Computed values

TlCuZrSe3 in Cmcm, No. 63 was studied in derived from perturbation theory for the dielectric response (r²SCAN), where its largest principal refractive index equals 3.64 and its maximum principal value of the zirconium Born effective charge tensor equals 8.20 e.
Within derived from perturbation theory for the dielectric response (r²SCAN), Hg2Sn3S8 in C2/m, No. 12 is found to have a largest principal refractive index of 2.93 and an average Sn BEC of 4.08 e.
NbOCl2 in C2, No. 5 was studied in derived from perturbation theory for the dielectric response (r²SCAN), where its largest principal refractive index equals 2.46 and its maximum principal value of the niobium Born effective charge tensor equals 8.23 e.
RbZrCl5 in C2/m was studied in derived from perturbation theory for the dielectric response (r²SCAN), where its largest principal refractive index equals 1.80 and its maximum principal value of the zirconium Born effective charge tensor equals 5.43 e.